Calculated properties

Calculations on the reaction of HF₂⁻ with Si(OH)₃-CF₃ in water that breaks the Si-C bond (cluster model of an as-made or post-plasma low-k film) (3 extra explicit H2O, [etchant] = 1 M, associative pathway) with LC-ωPBE-D3(BJ)/SMD//B3LYP-D4 (remark: this method missed its lab check; the change with temperature is unreliable) yield a common logarithm of the transition-state theory (TST) rate per bond per second in 1 molar etchant at 80 °C of 0.9.
Calculations on F⁻-induced Si-N bond rupture with NH₄⁺ present in the Si(CH₃)₂(NH₂)-NHSiH₃ cluster model of SiCN in aqueous media (explicit solvation by 3 extra waters, 1 molar etchant in preassociated form, associative channel) with PBE0-D3(BJ)/SMD//B3LYP-D4 (remark: this method missed its lab check; the change with temperature is unreliable; ωB97M-V's Si-N barriers are far below those from measured etch rates) yield a log10 of the Eyring rate constant per bond (s⁻¹) at 80 °C and 1 M preassociated etchant of 1.9.
Calculations on SiH(GeH₃)₂–OH + H₃O⁺(aq) (Si–O acid hydrolysis, SiGe cluster model) (3 extra explicit H2O, [etchant] = 1 M, associative pathway) with LC-ωPBE-D3(BJ)/SMD//B3LYP-D4 (remark: this method missed its lab check; the change with temperature is unreliable; probably too high, as the hydronium must stay beside the bond) yield a common logarithm of the transition-state theory (TST) rate per bond per second in 1 molar etchant at 80 °C of 3.2 and a common logarithm of the transition-state theory (TST) rate per bond per second in 1 molar etchant at 160 °C of 3.3.
Calculations on NH₂O⁻-induced Si–Si bond breaking in water at a SiH(OH)-Si edge position of the H-passivated Si10 cage mimicking Si(100) (3 extra explicit H2O, [etchant] = 1 M, associative pathway) with r²SCAN-D4/SMD//B3LYP-D4 (remark: this method missed its lab check; the change with temperature is unreliable) yield a common logarithm of the transition-state theory (TST) rate per bond per second in 1 molar etchant at 80 °C of 6.8.
With ωB97M-V/C-PCM//B3LYP-D4, we obtain for the aqueous cleavage of the Sc-O bond of ScCl2(H2O)-OSc(OH)2(H2O) (a cluster model of Sc2O3) by H2O2 (keeping its O-O bond) (3 further explicit waters, etchant at 1 mol/L, a path on which the metal first binds the new group) (remark: this method missed its lab check; the change with temperature is unreliable; the metal has fewer neighbors than in many solids, so may react far more easily than its film; the metal may hold too few waters; ωB97M-V's barriers on metals are below measured ones; forms with a further bridge, which can be much lower, were left out) a common logarithm of the transition-state theory (TST) rate per bond per second in 1 molar etchant at 80 °C of 4.8.
With ωB97M-V/C-PCM//B3LYP-D4, we obtain for the aqueous cleavage of the Si-O bond of SiF2-O in the ring SiF2O(SiH2O) (a cluster model of strained SiO2) by H3PO4 (3 further explicit waters, etchant at 1 mol/L, associative path) (remark: this method missed its lab check; the change with temperature is unreliable) a common logarithm of the transition-state theory (TST) rate per bond per second in 1 molar etchant at 80 °C of 6.0 and a common logarithm of the transition-state theory (TST) rate per bond per second in 1 molar etchant at 160 °C of 5.6.
With PBE0-D3(BJ)/SMD//B3LYP-D4, we obtain for aqueous-phase oxidation of the Ge-Ge bond of Ge(OH)₃-GeH₃ (Ge cluster model) by H₂O₂ + NH₃ (3 additional explicit water molecules, 1 M preassociated etchant, stepwise oxidation) (remark: this method missed its lab check; the change with temperature is unreliable; ωB97M-V's barriers for Ge and SiGe are far above those from measured etch rates) a log10 of the Eyring rate constant per bond (s⁻¹) at 80 °C and 1 M preassociated etchant of -1.8.
With LC-ωPBE-D3(BJ)/SMD//B3LYP-D4, we obtain for the aqueous cleavage of the Si-As bond of SiH2(OH)-AsH2 (a cluster model of arsenic-doped silicon) by water (helped by NH3) (3 extra explicit H2O, [etchant] = 1 M, associative pathway) (remark: this method missed its lab check; the change with temperature is unreliable) a common logarithm of the transition-state theory (TST) rate per bond per second in 1 molar etchant at 80 °C of 4.4.
Calculations on the aqueous cleavage of the Hf-O bond of Hf(OH)3-OZr(OH)3 (a cluster model of doped or mixed HfO2) by F⁻ (3 additional explicit water molecules, 1 M etchant, pathway in which the metal first binds the incoming group) with PBE0-D3(BJ)/SMD//B3LYP-D4 (remark: this method missed its lab check; the change with temperature is unreliable; the metal has fewer neighbors than in many solids, so may react far more easily than its film; the metal may hold too few waters; ωB97M-V's barriers on metals are below measured ones; forms with a further bridge, which can be much lower, were left out) yield a common logarithm of the transition-state theory (TST) rate per bond per second in 1 molar etchant at 80 °C of 5.2.
Calculations on aqueous-phase oxidation of the Ge-Ge bond of GeH(GeH₃)₂-GeH₃ (Ge cluster model) by H₂O₂ + HCl (1 mol dm⁻³ preassociated etchant, 3 further water molecules treated explicitly, oxidation in one elementary step) with ωB97M-V/C-PCM//B3LYP-D4 (remark: this method missed its lab check; the change with temperature is unreliable; probably too high, as this functional overestimates saddles with a long O-O bond; ωB97M-V's barriers for Ge and SiGe are far above those from measured etch rates) yield a log10 of the Eyring rate constant per bond (s⁻¹) at 80 °C and 1 M preassociated etchant of -11.8.
With r²SCAN-D4/SMD//B3LYP-D4, we obtain for the aqueous cleavage of the Si-N bond of Si(SiH3)2(NH2)-NHSiH3 (a cluster model of silicon-rich nitride) by HF with H3O⁺ (explicit solvation by 3 extra waters, 1 molar etchant in preassociated form, associative channel) (remark: this method missed its lab check; the change with temperature is unreliable; probably overstates the barrier, as another protonated group would leave first; rough, as its top isn't a saddle; ωB97M-V's Si-N barriers are far below those from measured etch rates) a log10 of the Eyring rate constant per bond (s⁻¹) at 80 °C and 1 M preassociated etchant of 10.0.
Calculations on H₃PO₄-assisted hydrolysis of the Si–O bond in Si(CH₃)₃-OH (a low-k organosilicate cluster model) in aqueous solution (3 extra explicit H2O, [etchant] = 1 M, associative pathway) with r²SCAN-D4/SMD//B3LYP-D4 (remark: this method missed its lab check; the change with temperature is unreliable) yield a common logarithm of the transition-state theory (TST) rate per bond per second in 1 molar etchant at 80 °C of -0.3 and a common logarithm of the transition-state theory (TST) rate per bond per second in 1 molar etchant at 160 °C of 0.4.